Simulation summary

At the HSE06 ΔSCF on r²SCAN geometries level, an In atom (with a share of the trapped electrons; neighbours O at 2.10, 2.11, 2.17 and 2.18 Å; nearest metal In at 2.86 Å; 2.38 Å from the defect) at an O vacancy holding one H (charge -1; as H on metal; the missing O was bonded to 2 In and 1 Ga; nearest metals In at 1.8 Å, Ga at 2.1 Å, In at 2.4 Å, In at 3.5 Å and Ga at 3.5 Å) in amorphous phase of InGaZnO4 (270 K/ps quench) (remark: not checked against measurements; a learned potential made the glass; it may ionize in a larger cell; metals trap two of the electrons, and in HSE06 such forms are almost never as stable as charge +1; without the cell's charged background, about 0.2 eV higher per unit of positive charge) shows a core-level In 3d binding-energy shift (relative to its element's mean in the defect-free film) of -0.68 eV.

At the LAK ΔSCF on r²SCAN geometries level, an In atom (neighbours O at 2.10, 2.18, 2.20, 2.24 and 2.27 Å; H at 1.87 Å; nearest metal In at 2.98 Å; 1.87 Å from the defect) at an O vacancy holding two H (charge 0; as two H on metals; the missing O was bonded to 3 In; nearest metals In at 1.9 Å, In at 2.2 Å, In at 2.3 Å, Zn at 2.9 Å and Zn at 3.2 Å) in amorphous phase of In-Ga-Zn-O with 4:2:3 cation stoichiometry (remark: not checked against measurements; a learned potential made the glass) shows a core-level In 3d binding-energy shift (relative to its element's mean in the defect-free film) of -0.29 eV.

At the HSE06 ΔSCF on r²SCAN geometries level, an In atom (with a share of the trapped electrons; neighbours O at 2.08, 2.18, 2.33 and 2.57 Å; nearest metal Zn at 2.82 Å; 3.64 Å from the defect) at interstitial H (charge -1; as a hydroxyl; nearest metals Zn at 2.4 Å, Zn at 2.4 Å, Zn at 2.5 Å, In at 2.7 Å and In at 3.0 Å) in amorphous In-Zn oxide (In:Zn = 1:1) (remark: not checked against measurements; a learned potential made the glass; it may ionize in a larger cell; metals trap two of the electrons, and in HSE06 such forms are almost never as stable as charge +1; without the cell's charged background, about 0.2 eV higher per unit of positive charge) shows a core-level In 3d binding-energy shift (relative to its element's mean in the defect-free film) of -0.66 eV.

At the LAK ΔSCF on r²SCAN geometries level, an In atom (with a share of the trapped electrons; neighbours O at 2.12, 2.14 and 2.16 Å; H at 2.11 Å; nearest metal In at 2.83 Å; 2.11 Å from the defect) at an O vacancy holding one H (charge -1; as H on metal; the missing O was bonded to 2 In and 1 Ga; nearest metals Ga at 1.7 Å, In at 2.3 Å, In at 2.4 Å, Ga at 3.1 Å and In at 3.2 Å) in amorphous InGaO_x (In/Ga = 1/1) (remark: not checked against measurements; a learned potential made the glass; metals trap two of the electrons, and in HSE06 such forms are almost never as stable as charge +1; without the cell's charged background, about 0.2 eV higher per unit of positive charge) shows a core-level In 3d binding-energy shift (relative to its element's mean in the defect-free film) of -0.15 eV.

According to r²SCAN ΔSCF, an In atom (neighbours O at 2.09, 2.18, 2.27, 2.28 and 2.40 Å; H at 1.78 Å; nearest metal Zn at 2.92 Å; 1.78 Å from the defect) at interstitial H (charge -1; as H on metal; nearest metals In at 1.8 Å, Zn at 1.9 Å, In at 2.7 Å, Zn at 2.8 Å and Zn at 3.6 Å) in amorphous phase of In-Ga-Zn-O with 5:1:3 cation stoichiometry (remark: not checked against measurements; a learned potential made the glass; usually not the lowest form at this charge; without the cell's charged background, about 0.2 eV higher per unit of positive charge) has a core-level In 3d binding-energy shift (relative to its element's mean in the defect-free film) of -0.49 eV.

At the LAK ΔSCF on r²SCAN geometries level, an In atom (neighbours O at 2.12, 2.18, 2.24, 2.26 and 2.30 Å; H at 1.85 Å; nearest metal In at 3.09 Å; 1.85 Å from the defect) at an O vacancy holding one H (charge +1; as H on metal; the missing O was bonded to 3 In; nearest metals In at 2.1 Å, In at 2.3 Å, In at 2.6 Å, In at 2.9 Å and In at 3.3 Å) in amorphous In-Ga-Zn oxide (In:Ga:Zn = 5:1:6) (remark: not checked against measurements; a learned potential made the glass; without the cell's charged background, about 0.2 eV higher per unit of positive charge) shows a core-level In 3d binding-energy shift (relative to its element's mean in the defect-free film) of 0.15 eV.

At the HSE06 ΔSCF on r²SCAN geometries level, the nearest metal to an H on metal at interstitial H (charge -1) in amorphous InGaO_x (In/Ga = 2/1) (remark: not checked against measurements; a learned potential made the glass; without the cell's charged background, about 0.2 eV higher per unit of positive charge; some sites include a lasting rearrangement of the glass; most sites probably have a lower form) shows a core-level In 3d binding-energy shift (relative to its element's mean in the defect-free film, mean over 6 sites where that is In) of -0.12 eV, a core-level In 3d binding-energy shift (relative to its element's mean in the defect-free film, lowest of 6 sites where that is In) of -0.72 eV and a core-level In 3d binding-energy shift (relative to its element's mean in the defect-free film, highest of 6 sites where that is In) of 0.51 eV.

At the LAK ΔSCF on r²SCAN geometries level, an In atom (with a share of the trapped electrons; neighbours O at 2.09, 2.16, 2.24 and 2.26 Å; nearest metal In at 3.11 Å; 2.04 Å from the defect) at an O vacancy (charge 0; the missing O was bonded to 3 In; nearest metals In at 1.7 Å, In at 2.0 Å, In at 2.6 Å, In at 3.8 Å and In at 3.8 Å) in non-crystalline In2O3 (remark: not checked against measurements; a learned potential made the glass; it may ionize in a larger cell) shows a core-level In 3d binding-energy shift (relative to its element's mean in the defect-free film) of -0.35 eV.

At the HSE06 ΔSCF on r²SCAN geometries level, an In atom (neighbours O at 2.05, 2.08, 2.11, 2.19 and 2.33 Å; nearest metal In at 3.17 Å; 2.08 Å from the defect) at an O vacancy (charge +2; the missing O was bonded to 1 In and 2 Ga; nearest metals Ga at 2.0 Å, In at 2.1 Å, Ga at 2.3 Å, Zn at 2.7 Å and In at 3.4 Å) in amorphous phase of In-Ga-Zn-O with 3:1:1 cation stoichiometry (remark: not checked against measurements; a learned potential made the glass; without the cell's charged background, about 0.2 eV higher per unit of positive charge) shows a core-level In 3d binding-energy shift (relative to its element's mean in the defect-free film) of 0.40 eV.

At the LAK ΔSCF on r²SCAN geometries level, an In atom (with a share of the trapped electrons; neighbours O at 2.08, 2.11, 2.24 and 2.27 Å; nearest metal In at 2.81 Å; 5.21 Å from the defect) at interstitial H (charge -1; as a hydroxyl; nearest metals In at 2.6 Å, In at 2.6 Å, Ga at 2.7 Å, Zn at 2.8 Å and In at 3.1 Å) in amorphous phase of In-Ga-Zn-O with 3:1:2 cation stoichiometry (remark: not checked against measurements; a learned potential made the glass; it may ionize in a larger cell; metals trap two of the electrons, and in HSE06 such forms are almost never as stable as charge +1; without the cell's charged background, about 0.2 eV higher per unit of positive charge) shows a core-level In 3d binding-energy shift (relative to its element's mean in the defect-free film) of -0.31 eV.

According to HSE06 ΔSCF on r²SCAN geometries, an In atom (neighbours O at 2.09, 2.10, 2.12, 2.15, 2.25 and 2.53 Å; nearest metal Ga at 3.08 Å) in amorphous phase of In-Ga-Zn-O with 2:1:1 cation stoichiometry (melt-quench model no. 2, without defects) (remark: not checked against measurements; a learned potential made the glass) has a core-level In 3d binding-energy shift (relative to its element's mean in the defect-free film) of 0.04 eV.

At the HSE06 ΔSCF on r²SCAN geometries level, an In atom (neighbours O at 2.04, 2.05, 2.10, 2.24 and 2.32 Å; nearest metal In at 3.06 Å; 2.05 Å from the defect) at an O vacancy (charge +2; the missing O was bonded to 2 In and 1 Ga; nearest metals In at 2.0 Å, In at 2.2 Å, Ga at 2.3 Å, In at 3.6 Å and Zn at 3.8 Å) in amorphous In-Ga-Zn oxide (In:Ga:Zn = 10:1:1) (remark: not checked against measurements; a learned potential made the glass; includes a lasting rearrangement of the glass; without the cell's charged background, about 0.2 eV higher per unit of positive charge) shows a core-level In 3d binding-energy shift (relative to its element's mean in the defect-free film) of 0.21 eV.